{"compound": "GaInPd2Ca", "system": "(100) surface slab, film thickness ~9 Å, plane indexed on the ordered lattice, Si replacing the outermost Ga atoms", "method": "rev-vdW-DF2", "work function [eV]": 4.05}
{"compound": "rock-salt ScAs(0 0 1) surface", "space_group": "Fm-3m", "system": "13.5 Å slab", "method": "r2SCAN+SOC", "work function [eV]": 4.33}
{"compound": "ThCr2Si2-type Fe2HoSi2(1 0 0) surface", "system": "3.9 Å slab", "method": "v2-sregTM", "work function [eV]": 4.23}
{"compound": "Bi2Hg(0001) surface", "space_group": "P-3m1", "system": "10.7 Å slab", "method": "r2SCAN", "work function [eV]": 4.35}
{"compound": "Au3RhCa4(10-10) surface", "space_group": "R-3m", "system": "7.2 Å slab", "method": "N12", "work function [eV]": 2.58}
{"compound": "Zr2IrP", "space_group": "P21/m", "system": "(001) surface, 7.1 Å film", "method": "PBEsol", "work function [eV]": 2.62}
{"compound": "Sc3PdNi2", "space_group": "P4/mmm", "system": "(110) surface, 8.9 Å film", "method": "HSE06", "work function [eV]": 3.52}
{"compound": "Fe2Co3Pt4", "space_group": "C2/m", "system": "(001) surface, 15.0 Å film", "method": "r2SCAN", "work function [eV]": 4.35}
{"compound": "Ni2ZrSi(10-10) surface", "space_group": "P6_3/mmc", "system": "6.8 Å slab", "method": "BEEF-vdW", "work function [eV]": 3.97}
{"compound": "Ni2TiSi6(10-10) surface", "space_group": "P-3m1", "system": "6.4 Å slab", "method": "PBEsol", "work function [eV]": 4.86}
{"compound": "Ga2BaGe2(1 0 0) surface", "space_group": "Cmcm", "system": "8.8 Å slab", "method": "HSE06", "work function [eV]": 3.19}
{"compound": "Zr2NbBi", "space_group": "P4/mmm", "system": "(110) surface, 10.4 Å film", "method": "r2SCAN", "work function [eV]": 4.08}
{"compound": "SrCa2Al", "space_group": "P4mm", "system": "(110) surface, 8.2 Å film", "method": "AM05", "work function [eV]": 1.95}
{"compound": "GaIn4Ti5(1 1 0) surface", "space_group": "P4/mmm", "system": "8.3 Å slab", "method": "PBEsol", "work function [eV]": 4.14}
{"compound": "Ru2Mo4NbTi(11-20) surface", "space_group": "R-3m", "system": "6.6 Å slab", "method": "HISS", "work function [eV]": 4.66}
{"compound": "MoCo2Al", "space_group": "P4/mmm", "system": "(110) surface, 7.6 Å film", "method": "r2SCAN", "work function [eV]": 4.68}
{"compound": "Pb2Pt(1 0 0) surface", "space_group": "I4/mcm", "system": "13.9 Å slab", "method": "SOGGA", "work function [eV]": 3.59}
{"compound": "CoNb2Si2(0 1 0) surface", "space_group": "C2/m", "system": "5.5 Å slab", "method": "HSE12s", "work function [eV]": 4.54}
{"compound": "Mo2NbS5Se", "space_group": "Cm", "system": "freestanding sheet, layer number N = 1", "method": "rev-vdW-DF2", "remark": "doubtful", "work function [eV]": 5.85}
{"compound": "Pd2Nb3(1 0 1) surface", "space_group": "I4/mmm", "system": "11.0 Å slab", "method": "optB88-vdW", "work function [eV]": 4.46}
{"compound": "LaPdNiGe2", "space_group": "P4/nmm", "system": "(100) surface, 4.2 Å film", "method": "optB86b-vdW", "work function [eV]": 4.02}
{"compound": "Zn3NbTi2(1 1 0) surface", "space_group": "P4/mmm", "system": "7.9 Å slab", "method": "HSE06", "work function [eV]": 4.00}
{"compound": "Ir2SrSi2", "system": "(100) surface slab, film thickness ~8 Å, plane indexed on the ordered lattice, Ni replacing the outermost Ir atoms", "method": "PBEsol", "work function [eV]": 3.83}
{"compound": "MoTa2Zr2C5(0 1 0) surface", "space_group": "Imm2", "system": "6.8 Å slab", "method": "r2SCAN+rVV10", "work function [eV]": 3.46}
{"compound": "Ir2Ta", "system": "(010) surface slab, ~12 Å thick", "method": "PBEsol", "work function [eV]": 5.09}
{"compound": "VZrHf2N4(11-20) surface", "space_group": "R3m", "system": "7.9 Å slab", "method": "r2SCAN+SOC", "work function [eV]": 3.43}
{"compound": "Co", "space_group": "Fm-3m", "system": "(111) surface, 6.0 Å film", "method": "MVS", "work function [eV]": 5.02, "lab value": "Co (fcc, Fm-3m): work function = 5 eV"}
{"compound": "GaRhSb(1 1 0) surface", "space_group": "F-43m", "system": "8.6 Å slab", "method": "EV93", "work function [eV]": 4.10}
{"compound": "AlGa2Pd4Ca(10-10) surface", "space_group": "R-3m", "system": "5.0 Å slab", "method": "r2SCAN+D3(BJ)", "work function [eV]": 3.93}
{"compound": "IrB3(11-20) surface", "space_group": "P6_3/mmc", "system": "7.3 Å slab", "method": "PBEsol", "work function [eV]": 5.39}
{"compound": "Ti2GeSi3(1 1 0) surface", "space_group": "Pmm2", "system": "6.7 Å slab", "method": "r2SCAN", "work function [eV]": 3.91}
{"compound": "GaPd2La(11-20) surface", "space_group": "R-3m", "system": "13.1 Å slab", "method": "HSE06", "work function [eV]": 3.66}